Rh$_5$Cu(101) surface (P4/mmm, tetragonal) (10.4 Å film) was studied in rev-vdW-DF2, where its density of states within about 0.2 eV of the Fermi level equals 1.455 states/eV per atom.
L12 TiPd$_3$(311) surface (5.8 Å film) was studied in DFT-LDA, where its work function equals 4.53 eV.
The (010) surface of La8AgCu2 (C2/m) (7.7 Å film) was studied in r2SCAN+SOC, where its work function equals 2.90 eV.
Al2SnSi3O11 (P1) was studied in SevenNet-l3i5+D3(BJ) (machine-learned potential), where its formation energy equals -2.58 eV per atom.
A titanium substitutional on copper in wurtzite-stannite Cu2ZnGeS4 (1 in 8) was studied in PBEsol+DMFT (remark: doubtful: the cells may differ in a second way, such as a distortion that only some of them made, so their differences needn't come from the stated change), where its largest lasting moment of a d shell in the paramagnet equals 0.916 μB and its largest instantaneous moment of a d shell equals 1.610 μB.
The (001) surface of YCu4 (I4/mmm) (8.9 Å film) was studied in HSE06 hybrid DFT, where its work function equals 3.28 eV.
A (100) film of SrS$_3$ (about 13 Å thick) was studied in DFT-LDA, where its ionization energy equals 5.46 eV.
Gallium incorporated on the aluminum sublattice (site 2 of 3) in Ti$_4$TaAl$_5$ (P4/mmm, tetragonal) (1 in 20) was studied in r2SCAN-L (remark: doubtful: it includes the strain energy of another functional's geometry), where its substitution energy equals 0.10 eV.
Within SevenNet-l3i5 (machine-learned potential), LaRhSn(10-10) surface (P-62m, hexagonal) (19.3 Å film) is found to have a surface energy of 0.71 J/m².
A neutral platinum antisite on the strontium site in Sr$_2$HfPtO$_6$ (C2/m, monoclinic) (30-atom cell) was studied in PBE0+SOC, where its calculated widest gap near the Fermi level equals 2.886 eV and its calculated gap between filled and empty levels equals 2.886 eV.
Within HSE06 hybrid DFT, HfCoSi(100) surface (I4/mmm, tetragonal) (5.5 Å film) is found to have a density of states within about 0.2 eV of the Fermi level of 0.432 states/eV per atom.
Within r2SCAN+D3(BJ), Ca$_4$Ag$_4$Te$_4$ICl$_3$ (Cm, monoclinic) is found to have a hole mass (harmonic mean over directions) of 0.566 m_e.
Within DFT-LDA, Mg$_2$RhAu(110) surface (Fm-3m, cubic) (8.9 Å film) is found to have a density of states within about 0.2 eV of the Fermi level of 0.466 states/eV per atom.
Within PET-OMat-S (machine-learned potential), InGa$_3$P$_3$Sb (P3m1, trigonal) is found to have a lowest optical phonon at the zone centre (negative if imaginary) of 32.44 cm⁻¹.
Within vdW-DF2, the (110) surface of AgZnTe2 (I-42d) (6.6 Å film) is found to have a work function of 5.75 eV.
Within r2SCAN meta-GGA, thortveitite-type Ca$_2$As$_2$O$_7$(110) surface (C2/m, monoclinic) (5.5 Å film) (remark: doubtful: the cells may differ in a second way, such as a distortion that only some of them made, so their differences needn't come from the stated change) is found to have a surface energy of 0.73 J/m².
Mg$_2$Ti$_3$In (Amm2, orthorhombic) was studied in r2SCAN meta-GGA, where its mean distance from Mg to its 12 nearest neighbours equals 3.015 Å.
Within r2SCAN+D3(BJ), a sheet of CaMgP2Se6 (R3) (3 layers) is found to have a hole mass (harmonic mean over directions) of 0.850 m_e.
A (10-10) film of MgPd$_3$Cu$_2$ (about 7 Å thick ({211} on the underlying cubic axes), with Ni for the outermost Cu) was studied in DFT (PBEsol), where its density of states within about 0.2 eV of the Fermi level equals 1.028 states/eV per atom and its largest spin moment on one atom equals 0.508 μB.
Within HSE06 hybrid DFT, a neutral vacancy on the scandium sublattice in Sc$_2$Ta$_3$C$_4$ (C2/m, monoclinic) (27-atom cell) is found to have a density of states within about 0.4 eV of the Fermi level of 0.236 states/eV per atom.
Within N12, lead incorporated on the vanadium sublattice in V$_3$Ni (Pm-3n, cubic) (1 in 24) is found to have a density of states within about 0.4 eV of the Fermi level of 1.307 states/eV per atom.
Mg$_3$VRh$_4$ (P4/mmm, tetragonal) was studied in HISS, where its density of states within about 0.2 eV of the Fermi level equals 0.280 states/eV per atom, its spin polarisation near the Fermi level equals -5.44 % and its largest spin moment on one atom equals 1.604 μB.
Within DFT (PBEsol), DyCuSb$_2$ (P4/nmm, tetragonal) is found to have a volume of 21.9 Å³ per atom.
BaSr$_3$Sb$_2$O (I4mm, tetragonal) was studied in DFT (PBEsol), where its electron effective mass equals 0.17 electron masses.